We ran B3LYP-D4/C-PCM on the aqueous cleavage of the Ga-O bond of Ga(OH)2(H2O)-OIn(OH)2(H2O) (a cluster model of an oxide of In, Ga, Zn or Sn, such as IGZO or ITO) by F⁻ (3 extra explicit H2O, [etchant] = 1 M, incoming ligand coordinates to the metal first) (remark: this method missed its lab check; the metal has fewer neighbors than in many solids, so may react far more easily than its film; the metal may hold too few waters; ωB97M-V's barriers on metals are below measured ones; forms with a further bridge, which can be much lower, were left out) and found that its Gibbs energy rise at 25 °C (between the two points that set ωB97M-V's barrier) is 30.2 kJ/mol.
When Si-O bond breaking by the HF/H<sub>3</sub>O⁺ pair in the water-solvated Si(CH<sub>3</sub>)<sub>2</sub>(OH)-OSi(OH)<sub>3</sub> cluster model of a low-dielectric-constant organosilicate (3 more waters included explicitly, 1 mol dm⁻³ etchant with its components already associated, proceeds directly with no adduct) is calculated with B3LYP-D4/C-PCM (remark: this method missed its lab check; a lower path may exist), the Gibbs energy rise at 25 °C (between the two points that set ωB97M-V's barrier) is 85.5 kJ/mol.
We ran B3LYP-D4/C-PCM on the aqueous cleavage of the Si-N bond of Si(SiH3)(NH2)2-NHSiH3 (a cluster model of silicon-rich nitride) by water (model with 3 extra explicit waters, reacting associatively in pure water) (remark: this method missed its lab check; ωB97M-V's Si-N barriers are far below those from measured etch rates) and found that its Gibbs energy rise at 25 °C (between the two points that set ωB97M-V's barrier) is 70.3 kJ/mol.
When aqueous-phase rupture of the Si–O linkage in Si(OH)<sub>3</sub>-OGe(OH)<sub>3</sub>, a cluster mimicking the oxide on SiGe, by the HF<sub>2</sub>⁻ anion (microsolvated by 3 extra waters, 1 mol/L etchant, associative route) is calculated with B3LYP-D4/C-PCM (remark: this method missed its lab check), the Gibbs energy rise at 25 °C (between the two points that set ωB97M-V's barrier) is 37.9 kJ/mol.
We ran B3LYP-D4/C-PCM on the aqueous cleavage of the Si-H bond of Si(BH3⁻)(SiH3)(OH)-H (a cluster model of silicon with boron) by F⁻ (3 further explicit waters, etchant at 1 mol/L, associative path) (remark: this method missed its lab check; continuum solvation is poor at so high a charge) and found that its Gibbs energy rise at 25 °C (between the two points that set ωB97M-V's barrier) is 120.8 kJ/mol.
We ran B3LYP-D4/C-PCM on SiO<sub>2</sub> etching by aqueous OH⁻ plus N(CH<sub>3</sub>)<sub>4</sub>⁺ (cluster Si(OH)<sub>3</sub>-OSi(OH)<sub>3</sub>, Si-O bond broken) (3 additional explicit water molecules, 1 M preassociated etchant, associative pathway) (remark: this method missed its lab check) and found that its Gibbs energy rise at 25 °C (between the two points that set ωB97M-V's barrier) is 71.3 kJ/mol.
When OH⁻-mediated W–O bond scission in the WO<sub>3</sub> model cluster WO<sub>2</sub>(OH)-OWO<sub>2</sub>OH in water (extra explicit H2O: 6, etchant: 1 mol/L, reaction type: hydrolysis) is calculated with B3LYP-D4/C-PCM (remark: this method missed its lab check; the metal has fewer neighbors than in many solids, so may react far more easily than its film; the metal may hold too few waters; ωB97M-V's barriers on metals are below measured ones; forms with a further bridge, which can be much lower, were left out), the Gibbs energy rise at 25 °C (between the two points that set ωB97M-V's barrier) is 16.2 kJ/mol.
We ran B3LYP-D4/C-PCM on the Si–Ge oxidation reaction between HO<sub>2</sub>⁻ and the Si(GeH<sub>3</sub>)<sub>2</sub>(OH)–GeH<sub>3</sub> molecular cluster model of SiGe in aqueous solution (3 extra explicit H2O, [etchant] = 1 M, multistep oxidation pathway) (remark: this method missed its lab check; ωB97M-V's barriers for Ge and SiGe are far above those from measured etch rates) and found that its Gibbs energy rise at 25 °C (between the two points that set ωB97M-V's barrier) is 50.4 kJ/mol.